Simulation summary

[HSE06] YTaO4 [Cmc21]: bulk modulus = 116 GPa
[PET-OMAD-S (machine-learned potential)] CaLiScIn [F-43m]: bulk modulus = 41 GPa